Formula	Space group	System	Method	Remark	Result
(21-30) hexagonal potassium silicofluoride surface	-	F termination above F, a half layer of F, a half layer of K, a half layer of F, F, KSi and F, from the bulk band edges	r2SCAN meta-GGA	-	ionization potential 8.87 eV
(001) monoclinic CoSe4V2 surface	C2/m	Se termination above a half layer of Co and V, from the bulk band edges	r2SCAN meta-GGA	-	ionization potential 5.43 eV
aluminum nitride	-	complex formed by yttrium replacing aluminum and carbon replacing nitrogen	HSE06 hybrid DFT	C_N–Y_Al(+4) may not be converged; C_N(+4) may not be converged	complex binding energy ((C_{N}–Y_{Al})^4+ formed from C_{N}^4+ + Y_{Al}^0, isolated defects minus complex) 1.39 eV
ZnO2	Pa-3	interstitial H	r2SCAN with HSE06 band edges	-	ε(0/-) − Ev 1.13 eV; Ec − ε(0/-) 3.34 eV